DFT results

With PBEsol, we obtain for a single W adatom on Ru(0001), with a quarter layer of O in hcp hollows (2×2) (including any reaction with the surface) (remark: the same calculation in r2SCAN+rVV10 missed its lab check; it reacts with the surface, and a lower structure may well be missing) a binding energy against the free atom (positive if bound) of 8.37 eV.